Computed values

- amorphous Al₂O₃ surface at a coverage of 7.2 F atoms per nm², Cl atom (bonded to Si, and to Al of the surface) of intact adsorbed SiH2Cl2, coverage 0.90 per nm²: HSE06 ΔSCF on r2SCAN+rVV10 geometries (remark: not checked against measurements; one small patch, and a learned potential made the glass; the surface is metastable, as it has a lower form) Cl 2p3/2 core-level shift with respect to Si-bound Cl in gaseous SiH₂Cl₂ 0.42 eV
- α-cristobalite SiO₂(101) slab with single (Q3) silanols at a coverage of 4.9 nm⁻², Cl atom (in Cl3Si; bonded to Si; one of 3 alike) of the adsorbed product of the step O-SiMe3* + SiCl4 → O-SiCl3* + SiMe3Cl (earlier: SiMe3(NMe2) binds at O-H and loses NMe2 as HNMe2), coverage 0.61 per nm²: r2SCAN ΔSCF on r2SCAN+rVV10 geometries (remark: not checked against measurements; the product may have lower forms) Cl 2p3/2 core-level shift with respect to Si-bound Cl in gaseous SiCl₄ -0.48 eV, initial-state contribution to the chlorine 2p3/2 chemical shift from chlorine bonded to silicon in SiCl₄ vapour 0.12 eV, electronic relaxation part of the chlorine 2p3/2 XPS shift, referenced to Cl attached to Si in SiCl₄ vapour -0.60 eV